DFT results

compound  space group  case  experiment  method  shear modulus [GPa]  tensile modulus [GPa]
tetragonal tantalum pentafluoride (TaF₅)  I4/mmm  -  -  r2SCAN+rVV10  18.3  45.3
AcVO3  Pm-3m  -  -  r2SCAN+U  71.6  191
yavapaiite-type BaMo(PO₄)₂  -  -  -  r2SCAN+rVV10  38  97
A15 Ta₃Sn  -  -  -  DFT-r2SCAN  38  106
Dion–Jacobson layered perovskite CsLaTa₂O₇  -  -  -  DFT-r2SCAN  48  122
trigonal KAu₃Po₂  P3̄m1  -  -  r2SCAN+rVV10  9  23
orthorhombic LiCaSb  Pnma  -  -  DFT-r2SCAN  30  70
orthorhombic W₂IrB₆  Cmcm  -  -  DFT-r2SCAN  252  600
trigonal EuMg₂Sb₂  P3̄m1  -  -  DFT-PBE  26  63
cubic GdRhPdSn  F4̄3m  -  -  DFT-PBE  22.7  64
hexagonal Gd₂CBr  P6₃/mmc  -  -  DFT-r2SCAN  46  114
orthorhombic sodium aurate (NaAuO₂)  Cmcm  -  -  r2SCAN+rVV10  19  52
tetragonal CeRu₂P₂  I4/mmm  -  -  DFT-r2SCAN  101  244
orthorhombic nickel trialuminide (NiAl₃)  Pnma  -  Young's modulus = 143 GPa  DFT-r2SCAN  74  186
hexagonal ThCoAl  P6̄2m  -  -  DFT-r2SCAN  47  124
orthorhombic Pd₂RhTe₂  Cmcm  non-spin-polarized  -  DFT-r2SCAN  29  81